Simulation summary

Calculations on InAlB₄N₂Sb₄ in Cm, #8 with MACE-MPA-0 (machine-learned potential) yield a polycrystalline transverse sound velocity of 2.397 km s⁻¹ and an elastic Debye temperature θD of 307.3 K. With PET-OMat-S (machine-learned potential), we obtain for Sn₃Co₂Fe₂Cu₂Ge in Pmm2, #25 a polycrystalline transverse sound velocity of 2.687 km s⁻¹ and an elastic Debye temperature θD of 359.5 K.